First-principles data

Formula & Symmetry & Case & Functional & Remark & Result \\
\hline
Sr4PtAu3As4 & P63/mmc & - & PBE & - & a-axis length 8.900 Å; cell parameter along the c axis 8.800 Å \\
CoNiSi$_{4}$ & P4/mmm & - & PBEsol & - & DOS within ~0.4 eV of E$_{F}$ 0.190 states/eV per atom \\
NbVO$_{5}$ & Pmn2$_{1}$ & (100) face, slab thickness = 5.6 Å & r2SCAN & doubtful: it includes the strain energy of another functional's geometry & specific surface energy 0.55 J/m^2 \\
BiSbTe$_{3}$ & R3m & - & PET-OMat-S+D3(BJ) (machine-learned potential) & - & Voigt–Reuss–Hill shear modulus 17.30 GPa; Young's modulus E in the Hill approximation 44.49 GPa; c$_{11}$ 62.51 GPa; c$_{12}$ 18.86 GPa; c$_{13}$ 27.43 GPa; c$_{33}$ 41.89 GPa \\
B20 NiSi & P2$_{1}$3 & (001) face, slab thickness = 11.2 Å & r2SCAN & - & DOS within ~0.2 eV of E$_{F}$ 0.316 states/eV per atom \\
Mg2STe & Cm & (010) surface, 10.8 Å film & r2SCAN & doubtful: it includes the strain energy of another functional's geometry & specific surface energy 0.39 J/m^2 \\
ordered NbW$_{0.5}$Mo$_{0.5}$ & Pmm2 & - & PBE & - & a-axis length 3.228 Å; b 4.566 Å; cell parameter along the c axis 9.168 Å \\
ZrPtS$_{2}$Se$_{2}$ & Pm & ultrathin sheet, number of layers: 2 & LDA & doubtful & ionization potential (IP) 6.08 eV \\
α-SnO & P4/nmm & In substituting for Sn, 25% In & PBEsol & - & DOS within ~0.4 eV of E$_{F}$ 0.162 states/eV per atom \\
BeCoNiGe & F-43m & - & PBEsol & - & DOS within ~0.2 eV of E$_{F}$ 0.623 states/eV per atom; Fermi velocity averaged over the Fermi surface 3.836 10⁵ m/s; spin polarization near the Fermi level -19.25 %; maximum spin magnetic moment on a single atom 0.514 μB \\
ordered WS$_{0.5}$Se$_{1.5}$ & P3m1 & substitutional As impurity at the S site, site fraction 1/4 & optB88-vdW & doubtful: it includes the strain energy of another functional's geometry & energy of substitution 2.01 eV \\
InGaAl2N4 & Cm & (010) surface, 6.5 Å film & PBE0@PBE & - & theoretical direct gap E$_{g}$,dir 3.425 eV \\
Sc3AlIn2N6 & P31m & neutral Sc vacancy, 36-atom cell & PBEsol & - & net μ$_{spin}$ per cell 3 μB; maximum spin magnetic moment on a single atom 0.482 μB \\
AgCuS & Cmcm & - & PBE & doubtful: it includes the strain energy of another functional's geometry & formation energy from the elements -0.10 eV atom⁻¹ \\
ordered PtZn$_{0.5}$Hg$_{0.5}$Si$_{2}$ & P$\bar{3}$m1 & - & LDA & - & DOS within ~0.4 eV of E$_{F}$ 0.363 states/eV per atom \\
Ba$_{2}$FeNbO$_{6}$ & Pmm2 & - & PET-OMat-S (machine-learned potential) & not the ground state & atomic volume 14.0 Å³ per atom \\